Simulation summary

According to DFT (r2SCAN), the F_O–F_O center in cubic Sc2O3 (defect charge of -2) (remark: such values missed their lab check) has an initial-state O 1s BE shift vs. pristine bulk (one atom, 4.2 Å from defect center) of -0.46 eV. At the DFT (r2SCAN) level, the Hf_Ga–Ca_Ga center in beta-Ga2O3 (net charge 0, at the Ga lattice position having 6 O atoms 1.94 to 2.07 Å away) (remark: such values missed their lab check) shows an initial-state O 1s BE shift vs. pristine bulk (one atom, 1.4 Å from defect center) of -0.22 eV, an initial-state O 1s BE shift vs. pristine bulk (one atom, 1.6 Å from defect center) of -0.23 eV, an initial-state O 1s ΔBE referenced to the defect-free host (1 atom, distance to defect center 2.6 Å, algebraic minimum over 2 nonequivalent sites at that distance) of -0.83 eV, an initial-state O 1s core-level binding energy shift relative to the pristine crystal for an atom 2.6 Å from the defect center (higher value of 2 inequivalent site types at that distance) of 0.30 eV, an initial-state O 1s ΔBE referenced to the defect-free host (1 atom, distance to defect center 2.7 Å, algebraic minimum over 2 nonequivalent sites at that distance) of -0.52 eV and an initial-state O 1s core-level binding energy shift relative to the pristine crystal for an atom 2.7 Å from the defect center (higher value of 2 inequivalent site types at that distance) of 0.02 eV.